SrGe6N8 (Imm2) by r²SCAN => effective mass of electrons along the crystallographic a axis 0.72 m₀, electron effective mass along b 0.83 m₀, electron mass parallel to the c-axis 2.3 m₀
Y3Ni2Ru (P4/mmm) by r²SCAN => Y–Ni nearest-neighbor distance 2.91 angstrom, Y–Ru nearest-neighbor distance 2.92 angstrom
Ca3Ir4Si4 (Immm) by r²SCAN => R at λ = 450 nm 49 %, R at λ = 550 nm 56 %, R at λ = 633 nm 53 %, R at λ = 650 nm 54 %
VCo3 (P6_3/mmc) by r²SCAN => formation energy -0.04 eV atom⁻¹